First-principles data

lanthanum carbide (LaC2) [I4/mcm]; DFT-r2SCAN; crystal density 5.56 g cm⁻³; energy above the lowest-energy combination of other phases 431 meV atom⁻¹; E_coh 6.28 eV per atom; density of states at the Fermi energy 0.71 per eV per atom [observed: LaC2 (CaC2 type, I4/mmm): density = 5290 kg/m³, or 5.29 g/cm³]
Hf2Ru [P-3m1]; DFT-PBEsol; crystal density 14.23 g cm⁻³; energy above the lowest-energy combination of other phases 190 meV atom⁻¹; density of states at the Fermi energy 1.32 per eV per atom
Ga5Cr3O12 [P2_1/m]; r2SCAN+U; crystal density 5.49 g cm⁻³
KClF [I4/mmm]; DFT-r2SCAN; crystal density 2.37 g cm⁻³; energy above the lowest-energy combination of other phases -19 meV atom⁻¹; E_coh 3.03 eV per atom
Pd4Be3P [P4/mmm]; DFT-r2SCAN; crystal density 7.70 g cm⁻³; energy above the lowest-energy combination of other phases 51 meV atom⁻¹; E_coh 4.40 eV per atom; density of states at the Fermi energy 0.27 per eV per atom
Zr3H5 [C2/m]; DFT-r2SCAN; crystal density 5.66 g cm⁻³; energy above the lowest-energy combination of other phases 1 meV atom⁻¹; E_coh 4.19 eV per atom; density of states at the Fermi energy 0.24 per eV per atom
La4O4(O2)3 [C2/m]; DFT-r2SCAN; crystal density 5.07 g cm⁻³; energy above the lowest-energy combination of other phases 89 meV atom⁻¹; E_coh 5.76 eV per atom
Dy5Al3O12 [Ia-3d]; DFT-r2SCAN; crystal density 7.24 g cm⁻³; energy above the lowest-energy combination of other phases 52 meV atom⁻¹
Sr16LaHf15O47F [P1]; r2SCAN0; crystal density 7.53 g cm⁻³; energy above the lowest-energy combination of other phases 31 meV atom⁻¹
TlSr2NbO6 [P2_1/c]; DFT-r2SCAN; crystal density 6.75 g cm⁻³; energy above the lowest-energy combination of other phases 0 meV atom⁻¹; E_coh 5.52 eV per atom
Ti9O17 [Cm]; DFT-r2SCAN; crystal density 3.91 g cm⁻³; energy above the lowest-energy combination of other phases 47 meV atom⁻¹; E_coh 6.73 eV per atom; density of states at the Fermi energy 0.11 per eV per atom
ordered In0.75Al0.25As [P-43m]; r2SCAN+rVV10; crystal density 5.23 g cm⁻³; energy above the lowest-energy combination of other phases 8 meV atom⁻¹; E_coh 3.41 eV per atom